Task: estimate the DFT (r2SCAN) result for hexagonal ThMn$_2$ (space group P6$_3$/mmc) (treated as non-magnetic) (remark: doubtful: it includes the strain energy of another functional's geometry).
Answer: energy referenced to the solution from a ferromagnetic initial guess 518.3 meV per Mn atom

Task: estimate the LAK result for 2H-BaMnO$_3$ (space group P6$_3$/mmc) (treated as non-magnetic) (remark: doubtful: it includes the strain energy of another functional's geometry).
Answer: energy referenced to the solution from a ferromagnetic initial guess 1964 meV per Mn atom

Task: estimate the DFT (PBEsol) result for orthorhombic MnSeO$_4$ (space group Cmcm) (treated as non-magnetic) (remark: doubtful).
Answer: energy referenced to the solution from a ferromagnetic initial guess -394.8 meV per Mn atom

Q: What does DFT-LDA give for cubic MnSe$_2$ (space group Pa$\bar{3}$) (magnetic moments reversed on every other (001) plane) (remark: doubtful: it includes the strain energy of another functional's geometry)?
A: The energy referenced to the solution from a ferromagnetic initial guess is 44.59 meV per Mn atom.

Task: estimate the DFT-LDA result for cubic MnS$_2$ (space group Pa$\bar{3}$) (treated as non-magnetic).
Answer: energy referenced to the solution from a ferromagnetic initial guess 147.7 meV per Mn atom

Q: What does DFT (PBE) give for cubic KMnH$_3$ (space group Pm$\bar{3}$m) (magnetic moments reversed on every other (110) plane) (remark: doubtful: it includes the strain energy of another functional's geometry)?
A: The energy referenced to the solution from a ferromagnetic initial guess is -53.29 meV per Mn atom.

Q: What does PW91 give for Mn2PCl (space group P3m1) (spins alternating (0001) planes) (remark: doubtful: it includes the strain energy of another functional's geometry)?
A: The energy referenced to the solution from a ferromagnetic initial guess is 143.2 meV per Mn atom.

Task: estimate the LAK result for tetragonal Mn$_2$GaAlSn$_2$ (space group P4mm) (magnetic moments reversed on every other (110) plane) (remark: doubtful: it includes the strain energy of another functional's geometry).
Answer: energy referenced to the solution from a ferromagnetic initial guess 67.11 meV per Mn atom

Task: estimate the DFT (r2SCAN) result for tetragonal CsRbMnCl$_4$ (space group I4mm) (treated as non-magnetic) (remark: doubtful: it includes the strain energy of another functional's geometry).
Answer: energy referenced to the solution from a ferromagnetic initial guess 3761 meV per Mn atom

Q: What does PBE+U give for hexagonal MnP$_2$O$_7$ (space group P6$_3$/m) (treated as non-magnetic) (remark: doubtful: it includes the strain energy of another functional's geometry)?
A: The energy referenced to the solution from a ferromagnetic initial guess is 2964 meV per Mn atom.

Q: What does DFT (PBE) give for rhombohedral BiMn$_2$SbO$_6$ (space group R3) (magnetic moments reversed on every other (0001) plane) (remark: doubtful: it includes the strain energy of another functional's geometry)?
A: The energy referenced to the solution from a ferromagnetic initial guess is 115.1 meV per Mn atom.

Q: What does PBE+D2 give for trigonal CdMnSSe (space group P3m1) (treated as non-magnetic) (remark: doubtful: it includes the strain energy of another functional's geometry)?
A: The energy referenced to the solution from a ferromagnetic initial guess is 1626 meV per Mn atom.